First-principles data

MACE-MPA-0 (machine-learned potential) gives Re4Y2Si2BC [C2/m] (remark: doubtful: the cell and its end members may not have kept one structure) a ΔH_mix relative to YRe2SiC (Cmcm) and YRe2SiB (Cmcm) of -8.146 meV per atom.